Cd1 Fe2 O4 (No. 141), biaxially strained by +2% in the (001) plane by GGA-PBE -> magnetic moment per atom 0.00 μ_B/atom